According to DFT (LDA), polar orthorhombic (Pca21) ZrO2 with Ta on 12.5% of the cation sites and N on 6.25% of the anion sites (stress-free, one quasi-random Zr28Ta4O60N4 cell) (remark: not checked against measurements) has a lattice constant a of 5.199 Å, a lattice constant b of 4.994 Å and a lattice constant c of 5.021 Å. At the scalar-relativistic r2SCAN level, the Na + Mn system (two neutral atoms in free space) (lowest electronic state found) shows an energy of the next electron configuration found above the lowest (1.8 Å apart) of 0.54 eV, an energy of the next electron configuration found above the lowest (2 Å apart) of 0.40 eV, an energy of the next electron configuration found above the lowest (2.2 Å apart) of 0.23 eV, an energy of the next electron configuration found above the lowest (2.4 Å apart) of 0.04 eV, an energy of the next electron configuration found above the lowest (2.6 Å apart) of 0.16 eV and an energy of the next electron configuration found above the lowest (2.8 Å apart) of 0.35 eV. According to hybrid DFT (HSE06), the B_Si–H_i pair in hafnon (HfO4Si) (in its lowest form at each charge) (remark: not checked against measurements) has a relaxation volume (charge 0) of -2.4 Å³, a slope of the formation energy with tensile biaxial strain in the (001) plane (charge 0) of 5 meV/%, a slope of the formation energy with tensile strain under uniaxial stress along [100] (charge 0, minimum over orientations) of -37 meV/% and a slope of the formation energy with tensile strain under uniaxial stress along [100] (charge 0, maximum over orientations) of 42 meV/%. At the PBEsol on r2SCAN geometries level, an excess Ru atom in BPSG with B:P:Si = 3:2:14 (charge +1, mean over cells) (remark: not checked against measurements; the glass is a bond-switching model) shows a barrier to migrate 10 Å from its lowest site of 1.44 eV. At the optB88-vdW//rev-vdW-DF2 level, the C6H6 adlayer on the Si-terminated Mo3Si(110) surface (1.35 nm² cell) (remark: not checked against measurements) shows a mean adsorption energy per adsorbate (negative if bound) (0.7 per nm²) of -0.62 eV, a mean adsorption energy per adsorbate (negative if bound) (1.5 per nm²) of -0.64 eV, a mean adsorption energy per adsorbate (negative if bound) (2.2 per nm²) of -0.67 eV and a mean adsorption energy per adsorbate (negative if bound) (3.0 per nm²) of -0.68 eV. According to DFT-PBEsol, NV8 [P4_2/mnm] (r2SCAN structure) has a ballistic conductance per area (across the (001) plane) of 1.07 ×10¹⁵ S/m², a ballistic conductance per area (across the (100) plane) of 0.620 ×10¹⁵ S/m², a ballistic conductance per area (across the (110) plane) of 0.643 ×10¹⁵ S/m², a ballistic conductance per area (across the (101) plane) of 1.03 ×10¹⁵ S/m² and a ballistic conductance per area (across the (111) plane) of 1.00 ×10¹⁵ S/m². At the r2SCAN+rVV10 level, the ligand transfer F* + Hacac → acac* + HF, which hands acac to a top Si atom (originally bonded to 3 O and 1 F) on amorphous SiO2 with 4.1 F/nm² (1.45 nm² cell) (remark: one patch of a glass that a learned potential made) shows a zero-point correction to the activation barrier (from the adsorbed state) of -0.05 eV, a zero-point correction to the transition-state energy (relative to the separated reactants) of -0.02 eV, a zero-point correction to the adsorption energy before reaction of 0.02 eV and a zero-point correction to the reaction energy (from the separated reactants to the separated products) of -0.04 eV. According to DD-PBE0 on HSE06 geometries, the C_O–F_O pair in baddeleyite-type HfO2 (charge 0, spin 1/2, on the O site with 4 Hf at a mean 2.20 Å and the O site with 3 Hf at a mean 2.08 Å, about C1 symmetry, nucleus: O with 4 Hf at 2.13 to 2.27 Å, 2.75 Å from the atom with the most spin) (remark: this charge is never the stable one) has an isotropic ¹⁷O hyperfine coupling a of -12.7 MHz, an axial ¹⁷O hyperfine coupling b (A∥ = a + 2b) of -5.72 MHz and a net spin on the atom (in its Voronoi cell) of 0.037 electrons. At the r2SCAN+rVV10 level, a C atom (in C6H13S; bonded to 2 H and 2 C; one of 4 alike) of reacted HexSH (split into C6H13S (on Zr) and H (on O)) on hydroxylated monoclinic ZrO2(-111), with 4.5 bridging OH per nm² (coverage 0.75 per nm²) (remark: other products may be lower) shows a shortest bond length C-H of 1.09 Å, a longest bond length C-H of 1.10 Å, a bond length C-C of 1.53 Å and a height above the adsorbate-free surface's top heavy atom of 3.1 Å. At the hybrid DFT (HSE06) level, O vacancy with 2 added H atoms near the amorphous Al2O3/amorphous InGaZn4O7 interface (0.2 Å into the amorphous Al2O3 from interface 1) (remark: one site in one model; a nearby site is lower; a lower state of another sort isn't counted; a lower structure may be missing; the passivant doesn't stay bonded at the defect; not checked against measurements) shows a passivation reaction energy (negative if exothermic) exchanging atoms with H2 molecules (Fermi level at mid-gap of amorphous InGaZn4O7) of -1.51 eV. At the transition-state theory on r2SCAN+rVV10 level, dicarbonyl(methylcyclopentadienyl)(nitrosyl)molybdenum adsorbed on a full inhibitor layer of acetylacetone (enol) (bound by Hacac → C5H7O2* + ½ H2; 3.4 per nm²), less one molecule per cell, on bare TiN(100) slab (1.78 nm² cell, gas at 10 Pa) (remark: not checked against measurements; it binds more strongly between the inhibitors; with estimated vibrations) shows a log10 of the equilibrium fractional coverage by the intact molecule, ignoring reactions (250 °C) of -9.2. At the harmonic transition-state theory on RPBE//rev-vdW-DF2 level, the reaction Rh(C2H4)2(acac)* → Rh(C2H4)2* + acac* on Rh(211) precovered with 11.2 B per nm² (1.78 nm² cell, acac: acetylacetonate) (remark: DFT didn't follow the whole path; may be too fast, as any rise to the separated fragments isn't counted) shows a log10 of the forward rate constant in s⁻¹ (200 °C) of 6.5, a log10 of the forward rate constant in s⁻¹ (300 °C) of 7.7, a log10 of the forward rate constant in s⁻¹ (400 °C) of 8.6 and a log10 of the reaction probability per collision from the gas (300 °C) of -13.6.